Computed values

CaNi4Ga6 (space group P-6m2, #187) was studied in PET-OMat-S (machine-learned potential), where its Hill shear modulus equals 35.34 GPa, its E_VRH equals 95.21 GPa, its elastic constant C11 equals 143.4 GPa, its elastic constant C12 equals 86.37 GPa, its elastic constant C13 equals 78.29 GPa and its elastic constant C33 equals 162.2 GPa. Au at the Ag position in AgGaTe2 (space group I-42d, #122) (1 of 8 replaced) was studied in r2SCAN, where its calculated widest band gap in the vicinity of the Fermi level equals 0.594 eV and its calculated HOMO-LUMO energy gap ΔEHL equals 0.594 eV. Experiment gives undoped AgGaTe2 (chalcopyrite, I-42d) a band gap of 1.35 eV. MgCoCrS4 (space group Imma, #74) was studied in MVS, where its calculated widest band gap in the vicinity of the Fermi level equals 0.782 eV and its calculated HOMO-LUMO energy gap ΔEHL equals 0.782 eV. Within HSE06, B substituting for N (next to 4 Hf and 2 Zr) in Hf2ZrTiN4 (space group P4/mmm) (1 in 16) is found to have a density of states within about 0.4 eV of the Fermi energy of 0.313 states/eV per atom. Within r2SCAN, a CuNi3Sn2Sb(010) slab (space group Cm, #8) (9.9 Å thick) is found to have a density of states within about 0.2 eV of the Fermi energy of 0.612 states/eV per atom. CoGa2Al6 (space group P-62m, #189) was studied in PET-OMat-S (machine-learned potential), where its elastic constant C44 equals 29.70 GPa, its Poisson's ratio (Voigt–Reuss–Hill average) equals 0.320, its longitudinal wave speed cL in a polycrystal equals 5.535 km/s, its transverse sound velocity vt of the polycrystalline aggregate equals 2.848 km/s and its elastic-constant Debye temperature TD equals 376.6 K. Within PBEsol, Mg8N4HF3 (space group R-3m, #166) is found to have an average volume per atom of 11.0 Å3/atom. Within PBEsol, Pd5Cu4 (space group I4/mmm, #139) is found to have a calculated Eg of 0.00 eV. Within HSE06, a MgZn2O3(110) slab (space group C2221, #20) (8.6 Å thick) is found to have an average nearest-neighbour interatomic distance of 1.930 angstrom, a slab thickness between the outermost nuclei of 7.720 angstrom and a shortest interatomic contact of 1.883 angstrom. Ni at the Pt position in ZrPtSi (space group P63mc, #186) (1 of 12 replaced) was studied in PBEsol, where its density of states within about 0.4 eV of the Fermi energy equals 0.274 states/eV per atom. Within optB86b-vdW, the (100) surface of YAu2Ga2 (space group I4/mmm) (7.9 Å film) is found to have a density of states within about 0.2 eV of the Fermi energy of 0.602 states/eV per atom. Within PBEsol, a neutral Ge vacancy (site 3 of 4) in CoNi3Ge4 (space group Pm) (32-atom cell, from the pure elements) is found to have a formation energy of 2.86 eV.